Simulation summary

According to r2SCAN, Zr5Zn2 (No. 15) has an unscreened intraband plasma energy of 1.82 eV, a minimum Drude plasma frequency over polarization directions of 1.75 eV, a lowest plasmon frequency of 15.58 eV, a −ε′/ε″ (633 nm) of 0.03, a solar-weighted absorptance of an optically thick sample of 39 % and a daylight transmission at 10 nm thickness of 18 %.

According to r2SCAN+rVV10, C11H12Cl2 (No. 2) has a stiffness matrix element C24 of 3.0 GPa, a stiffness matrix element C25 of -0.2 GPa, a stiffness matrix element C26 of 0.9 GPa, a stiffness matrix element C34 of 0.6 GPa, a stiffness matrix element C35 of 0.1 GPa and a stiffness matrix element C36 of 1.6 GPa.

At the HSE06 level, LaAcNb2O8 (No. 82) shows a calculated band gap Eg of 5.83 eV.

At the r2SCAN level, ZnMnS2 (No. 156) shows a ⟨q_Bader⟩(Zn) of 0.97 e, a ⟨q_Bader⟩(Mn) of 1.22 e and a ⟨q_Bader⟩(S) of -1.10 e.

According to r2SCAN, ScHfFeRh (No. 99) has a formation enthalpy of -0.55 eV/atom.

At the r2SCAN level, Mg6NiRh2 (P42/mnm) shows a ρλ along the worst axis of 13.4 ×10⁻¹⁶ Ω m².

At the r2SCAN level, Zr2Au6Zn (No. 12) shows an unscreened intraband plasma energy of 3.62 eV, a minimum Drude plasma frequency over polarization directions of 3.17 eV, a lowest plasmon frequency of 11.86 eV, a solar-weighted absorptance of an optically thick sample of 46 %, a daylight transmission at 10 nm thickness of 22 % and a width of the photon-energy range with hyperbolic dispersion of 0.00 eV.

According to r2SCAN, CaMg2Au4Al (No. 166) has a formation enthalpy of -0.60 eV/atom.